[optB88-vdW on rev-vdW-DF2 geometries] clean TiN(100), ordered monolayer of the alcohol C8H18O (R-OH → RO* + ½ H2, R = octyl), coverage 3.2 molecules nm⁻², 2 per surface cell (remark: not checked against measurements): monolayer formation energy per molecule from the uncoated substrate and the vapor (negative values favorable) = -2.19 eV
[ωB97M-V/SMD//B3LYP-D4] the aqueous cleavage of the Si-N bond of Si(NH2)(OH)2-N(SiH3)2 (a cluster model of silicon nitride) by HF with HCl, 3 further explicit waters, etchant at 1 mol/L, its parts already together, associative path (remark: this method missed its lab check; probably overstates the barrier, as another protonated group would leave first; ωB97M-V's Si-N barriers are far below those from measured etch rates): gas-phase electronic contribution to the activation free energy at 25 °C = 32.7 kJ mol⁻¹, continuum solvation correction ΔΔG_solv to the free-energy barrier at 25 °C = -5.1 kJ mol⁻¹, zero-point energy contribution to the Gibbs free energy of activation at 25 °C = -6.4 kJ mol⁻¹, ΔH‡_thermal (25 °C, excl. ZPE) = -1.7 kJ mol⁻¹, entropic contribution (−TΔS‡) to the Gibbs free energy of activation at 25 °C = 3.6 kJ mol⁻¹
[HSE06 on r2SCAN geometries] amorphous Ga-Zn mixed oxide with a molar Ga-to-Zn ratio of 1:1, Ga atom (bonded to 4 O; 2.52 Å from the defect) at an O vacancy (charge +2; the missing O was bonded to 3 Ga; nearest metals Ga at 1.8 Å, Ga at 2.2 Å, Ga at 2.5 Å, Zn at 2.9 Å and Zn at 3.8 Å) (remark: such values missed their lab check; a learned potential made the glass; includes a lasting rearrangement of the glass; the sign means little, as η is near 1): ⁷¹Ga quadrupolar coupling constant C_Q = 32.5 MHz
[G0W0@ωB97X-D3(BJ)//ωB97X-D3(BJ)] gaseous Sn(hmds), name: (bis(trimethylsilyl)amido)tin (remark: not checked against measurements): electron binding energy of occupied level 7, numbered downward from the highest with degenerate levels taken together = 11.5 eV, electron binding energy of occupied level 8, numbered downward from the highest with degenerate levels taken together = 11.7 eV, electron binding energy of occupied level 9, numbered downward from the highest with degenerate levels taken together = 13.4 eV, electron binding energy of occupied level 10, numbered downward from the highest with degenerate levels taken together = 13.8 eV, electron binding energy of occupied level 11, numbered downward from the highest with degenerate levels taken together = 14.2 eV, electron binding energy of occupied level 12, numbered downward from the highest with degenerate levels taken together = 14.5 eV
[DFT-HSE06] MgO, Ga–vacancy complex (Ga_Mg–V_Mg), charge +2, spin 3/2, about C2v symmetry, nucleus: O with 6 Mg at 2.07 to 2.16 Å, 2.93 Å from the atom with the most spin, mean of 4 alike: ¹⁷O principal hyperfine coupling constant (smallest in magnitude) = 1.11 MHz, ¹⁷O A-tensor eigenvalue of intermediate magnitude = 1.11 MHz, principal component of A(¹⁷O) with the largest absolute value = -4.70 MHz, core correction A_1c to the ¹⁷O Fermi-contact hyperfine coupling = 1.56 MHz
[DFT-HSE06] regular C-C bond with added Cl near the SiO2/4H-SiC interface (polar faces, model 4), 1.1 Å into the 4H-SiC from its (0001) silicon-face interface with SiO2 (interface 1) (remark: one site in one model; the passivant doesn't stay bonded at the defect; its depth differs with its charge; not checked against measurements): binding energy of Cl relative to a free Cl atom (positive if bound), charge state -1 before and after binding = 2.97 eV, energy released on binding a free Cl atom with the Fermi level in the middle of the 4H-SiC band gap = 0.19 eV, Cl binding energy E_b (free-atom reference, positive if bound, E_F at the 4H-SiC CBM) = 1.75 eV
[DFT-r2SCAN] amorphous In-Ga-Zn oxide (In:Ga:Zn = 1:4:1), O atom (neighbours Ga at 1.88 Å (which has 4 O), Ga at 1.92 Å (4 O), Ga at 1.95 Å (5 O); 2.45 Å from the defect) at an O vacancy holding one H (charge -1; as H on metal; the missing O was bonded to 2 Ga and 1 Zn; nearest metals Ga at 1.3 Å, Ga at 1.7 Å, Zn at 2.1 Å, Ga at 3.0 Å and Ga at 3.5 Å) (remark: not checked against measurements; a learned potential made the glass; metals trap two of the electrons, and in HSE06 such forms are almost never as stable as charge +1; without the cell's charged background, about 0.2 eV higher per unit of positive charge; with the core hole its sign may differ): O 1s binding energy shift in the initial-state approximation, relative to the O mean in the pristine film = 0.61 eV, initial-state O 1s core-level shift (CLS) from the same atom's binding energy in the pristine structure = 0.77 eV
[DFT-r2SCAN] amorphous In-Ga oxide (In:Ga = 1:2), Ga atom (bonded to 4 O; to 5 O without the defect; 2.45 Å from the defect) at an O vacancy (charge 0; the missing O was bonded to 3 Ga; nearest metals Ga at 1.5 Å, Ga at 1.5 Å, Ga at 2.4 Å, Ga at 3.0 Å and Ga at 3.0 Å) (remark: such values missed their lab check; a learned potential made the glass): ⁷¹Ga quadrupolar coupling constant C_Q = 23.7 MHz, EFG asymmetry parameter η = 0.54
[DD-PBE0 on HSE06 geometries] monoclinic ZrO2, Al–La complex (Al_Zr–La_Zr), charge -1, spin 1/2, about C1 symmetry, nucleus: Zr with 7 O at 2.03 to 2.36 Å, 2.15 Å from the atom with the most spin (remark: this charge is never the stable one; the isotropic part lacks core polarization): anisotropic component (A∥ − A_iso)/2 of the ⁹¹Zr hyperfine tensor = -0.61 MHz
[HSE06 ΔSCF on r2SCAN+rVV10 geometries] amorphous HfO2 with a surface fluorine density of 6.7 nm⁻², F atom (bonded to Hf of the surface) of reacted ClF3 (split into ClF2 (on Hf) and F (on Hf)), adsorption density 0.84 nm⁻² (remark: its lab check passed, but had no case like this; one small patch, and a learned potential made the glass; the surface is metastable, as it has a lower form; other products may be lower): F 1s binding energy (referenced to the vacuum level of the adsorbate-free surface, calibrated to one measured line) = 689.64 eV
[HSE06 on r2SCAN+rVV10 geometries] AlN with dual cation substitution by Zn (16.7%) and Si (16.7%) in the layered-hexagonal (h-BN-type) phase, layers held planar, on a wurtzite-phase (0001) template at +2% epitaxial strain, single quasirandom Al32Zn8Si8N48 supercell (remark: not checked against measurements): energy above the wurtzite film = 384.1 meV per formula unit
[rev-vdW-DF2] bare wurtzite ZnO(10-10), ordered monolayer of the alcohol C18H38O (R-OH → RO* + H*, R = octadecyl, H* on a surface anion), 4.47 molecules per nm², 3 per cell (remark: this kind of calculation missed its lab check; protons moved, so the layer isn't quite the equation's product): monolayer height, measured from the uncoated surface's highest atom to the molecules' highest atom with H omitted = 18.8 Å
[DFT-r2SCAN] orthorhombic ZnMgO2 [Pmc2_1], Fe-for-Mg substitution, ordered alloy: iron Bader net charge at a total defect charge of +1 = 1.75 e, iron Bader net charge at a total defect charge of 0 = 1.34 e
[r2SCAN+rVV10] layered hexagonal (held flat) ZnO with Co on 8.33% of the cation sites, stress-free, one quasi-random Zn44Co4O48 cell: Zn effective coordination number = 4.4, average bond length of Zn = 2.024 Å, Co effective coordination number = 4.5, average bond length of Co = 2.025 Å, O effective coordination number = 4.4, average bond length of O = 2.024 Å
[a mean-field microkinetic model on rev-vdW-DF2 (worse than guessing on published processes)] Co(tmeda)Cl2/Al(CH3)3/H2 thermal ALD of CoAl on Al/Co-terminated CoAl(110), doses: 10 Pa for 2 s then 100 Pa for 10 s then 100 Pa for 10 s, with 5 s purges, tmeda: tetramethylethylenediamine (remark: this model missed its lab check; the model has no sink for the precursor's carbon, so any that stays limits growth; no growth of CoAl, with solid AlN favoured; that may be false, as this functional puts deposition too far uphill): net Al atom uptake per ALD cycle at 100 °C = 0.029 atoms/nm², net Co atom uptake per ALD cycle at 100 °C = 0.00 atoms/nm²
[DFT-r2SCAN] ZrHfO4 [Cmmm], In-for-Hf substitution: N_unpaired (q = +1) = 0.0
[DFT-HSE06] cubic CdMg3Te4 [P-43m], C interstitial, ordered compound, μ_i set to the pure elements (remark: a lower state may be missing; not checked against measurements): ΔE_f(q = -1) with the Fermi energy at the VBM = 7.39 eV, ΔE_f(q = -2) with the Fermi energy at the VBM = 9.83 eV
[DFT (LDA)] ferroelectric orthorhombic ZrO2 (space group Pca21) with 1.56% of the anion sites occupied by N and 1.56% by F, polarization flipped uniformly in a stress-free Zr32O62NF cell, polar layers and nonpolar spacers trading roles (remark: the same calculation in r2SCAN+rVV10 missed its lab check; real films switch at far lower fields): E_c,int from the path's maximum slope, forward direction = 10.7 MV/cm, ideal coercive field from the steepest point of the switching energy profile, backward = 7.9 MV/cm
[DFT-r2SCAN] Ta at the Σ9 (114)[1-10] symmetric tilt boundary in face-centred cubic Ir, number of solute atoms per unit GB area = 0.8 nm⁻² (remark: this method missed its lab check; a lower structure may exist): segregation energy at the most stable site, relative to the most stable site in bulk Ir (negative = bound) = -0.58 eV
[HSE06 ΔSCF on r2SCAN geometries] ZnSe, vacancy on the Se sublattice, charge +2, atom: Zn with 3 Se at 2.37 Å, 3.1 Å from the defect (remark: such values missed their lab check, which had only other elements): Zn 2p core-level binding energy shift from the defect-free crystal = 1.24 eV
[ωB97M-V//ωB97X-D3(BJ)] gas-phase ligand exchange Ir(cod)Cp + AlCl3 → Ir(cod)Cl + AlCpCl2, cod: 1,5-cyclooctadiene (remark: not checked against measurements): enthalpy of reaction at 298 K = 161.5 kJ mol⁻¹, Δ_rG(100 °C, 1 bar) = 148.3 kJ mol⁻¹, Δ_rG(200 °C, 1 bar) = 145.0 kJ mol⁻¹, Δ_rG(300 °C, 1 bar) = 141.6 kJ mol⁻¹, Δ_rG(400 °C, 1 bar) = 138.3 kJ mol⁻¹
[r2SCAN with HSE06 band edges] zircon (ZrSiO4), Mo interstitial (remark: a lower state may be missing; less sure for a partly filled d or f shell; the host's gap may be too narrow): (2+/1+) level relative to the valence band maximum = 3.96 eV, (2+/1+) level's depth below the conduction band minimum = 2.49 eV, (1+/0) level relative to the valence band maximum = 4.81 eV, (1+/0) level's depth below the conduction band minimum = 1.64 eV, (0/2−) level relative to the valence band maximum = 5.44 eV, (0/2−) level's depth below the conduction band minimum = 1.01 eV
[DFT-HSE06] 4H-SiC, Ga–Ga complex (Ga_Si–Ga_Si), 4H polytype, charge -1, spin 1/2, on the hexagonal site of Si and the hexagonal site of Si, about Cs symmetry, nucleus: Ga with 4 C at 1.98 to 2.03 Å, part of the defect, 2.01 Å from the atom with the most spin, mean of 2 alike (remark: the isotropic part lacks core polarization): ⁶⁹Ga isotropic hyperfine coupling = -122 MHz, Ga-69 dipolar hyperfine constant A_dip (A∥ = A_iso + 2A_dip) = 25.0 MHz
[ωB97X-D3(BJ)] transition state for the gas-phase addition reaction MoOCl3 + BCl3 → Mo(BCl2O)Cl4, S = 1/2 pathway, step 1/2: magnitude of ν_imag = 207 cm-1, net Hirshfeld charge on the first reactant moiety = -0.01 e, summed atomic spin populations Σρ_spin of the reactant 1 fragment = 0.99